First-principles data

Q: What does LAK give for Ba3Sr3Ta2N6 (space group Pm) (remark: doubtful: it includes the strain energy of another functional's geometry)?
A: The ΔH_f is -1.02 eV per atom.

Q: What does GAM give for the (110) surface of Mg4ZrAg5 (space group P4/mmm) (8.9 Å film)?
A: The work function φ is 3.83 eV.

Q: What does rev-vdW-DF2 give for the (11-20) surface of BaRhCu2 (space group R-3m) (6.4 Å film)?
A: The work function φ is 3.48 eV.

Task: estimate the r2SCAN result for a neutral Sb-on-Pd antisite in PdCu4Sb (space group F-43m) (24-atom cell, from the pure elements).
Answer: ΔE_f 0.84 eV